First-principles data

Crystal & Space group & System & Functional & Result \\
\hline
PbC$_2$N$_2$S$_2$ & C2/c, #15 & neutral carbon vacancy defect (Vac$_{\mathrm{C}}$), 28 atoms per supercell & r²SCAN & net spin moment of the cell 2 μB; largest spin moment on one atom 0.573 μB \\
AuPb$_3$ & I$\bar{4}$2m, #121 & lead-site silicon (Si$_{\mathrm{Pb}}$) (2-fold site), 8.33% Si doping & MN15-L & density of states within about 0.4 eV of the Fermi level 0.453 states/eV per atom \\